First-principles data

Calculations on tetrakis(ethylmethylamido)hafnium adsorbed on a full inhibitor layer of bis(dimethylamino)dimethylsilane (bound by SiMe2(NMe2)2 → SiC6H17N2* + ½ H2; 1.9 per nm²), less one molecule per cell, on bare ruthenium(0001) (lateral cell area: 1.57 nm²) with r2SCAN+rVV10 yield a minimum interatomic distance between H of the adsorbed molecule and Ru of the substrate surface of 2.53 Å, a h(Hf) of the precursor above the uppermost heavy atom of the unperturbed layer of 1.0 Å and a net Bader charge on the adsorbed molecule of -0.07 e.